Task: estimate the r2SCAN+rVV10 with HSE06 band edges result for cubic CaSe(100) grown on rhombohedral LaCuO2(01-12).
Answer: valence band offset of CaSe with respect to LaCuO2 0.926 eV and conduction band offset of CaSe with respect to LaCuO2 -0.0447 eV

Task: estimate the r2SCAN+rVV10 with HSE06 band edges result for tetragonal Ba2ZrO4(001) grown on tetragonal InGaSb2(001) [zincblende (100)].
Answer: valence band offset of Ba2ZrO4 with respect to InGaSb2 -2.28 eV and conduction band offset of Ba2ZrO4 with respect to InGaSb2 2.22 eV

Task: estimate the r2SCAN+rVV10 with HSE06 band edges result for I-42d CuBS2(110) on P63/mmc WSe2(0001), fit 2.
Answer: valence band offset of CuBS2 with respect to WSe2 -0.898 eV and conduction band offset of CuBS2 with respect to WSe2 0.423 eV

Task: estimate the r2SCAN+rVV10 with HSE06 band edges result for trigonal SrZn2As2(10-11) grown on tetragonal AgAlS2(110).
Answer: valence band offset of SrZn2As2 with respect to AgAlS2 2.04 eV and conduction band offset of SrZn2As2 with respect to AgAlS2 -0.0680 eV

Task: estimate the r2SCAN+rVV10 with HSE06 band edges result for rhombohedral GeTe(11-20) grown on orthorhombic Y3GaO6(110).
Answer: valence band offset of GeTe with respect to Y3GaO6 3.53 eV and conduction band offset of GeTe with respect to Y3GaO6 -1.19 eV

Task: estimate the r2SCAN+rVV10 with HSE06 band edges result for cubic CaF2(111) grown on cubic ZnS(111)A, coincidence cell 2.
Answer: valence band offset of CaF2 with respect to ZnS -4.58 eV and conduction band offset of CaF2 with respect to ZnS 1.51 eV

Task: estimate the r2SCAN+rVV10 with HSE06 band edges result for orthorhombic Sb2Se3(100) grown on hexagonal Si3N4(10-10).
Answer: valence band offset of Sb2Se3 with respect to Si3N4 0.879 eV and conduction band offset of Sb2Se3 with respect to Si3N4 -3.57 eV

Task: estimate the r2SCAN+rVV10 with HSE06 band edges result for monoclinic Al2O3(100) grown on tetragonal ZnGeP2(101).
Answer: valence band offset of Al2O3 with respect to ZnGeP2 -2.76 eV and conduction band offset of Al2O3 with respect to ZnGeP2 2.01 eV

Q: What does r2SCAN+rVV10 with HSE06 band edges give for orthorhombic MgGeN2(100) grown on rhombohedral RbLaO2(0001)?
A: The valence band offset of MgGeN2 with respect to RbLaO2 is -1.78 eV and the conduction band offset of MgGeN2 with respect to RbLaO2 is -2.36 eV.

Q: What does r2SCAN+rVV10 with HSE06 band edges give for cubic SiC2N4(111) grown on rhombohedral Al2O3(0001)?
A: The valence band offset of SiC2N4 with respect to Al2O3 is 0.416 eV and the conduction band offset of SiC2N4 with respect to Al2O3 is -2.22 eV.

Task: estimate the r2SCAN+rVV10 with HSE06 band edges result for Pnnm FeP2(101) on P4/nmm LaOBr(001).
Answer: valence band offset of FeP2 with respect to LaOBr 2.47 eV and conduction band offset of FeP2 with respect to LaOBr -0.941 eV

Q: What does r2SCAN+rVV10 with HSE06 band edges give for hexagonal K3Sb(10-10) grown on hexagonal MoTe2(0001), coincidence cell 2?
A: The valence band offset of K3Sb with respect to MoTe2 is 0.669 eV and the conduction band offset of K3Sb with respect to MoTe2 is 0.329 eV.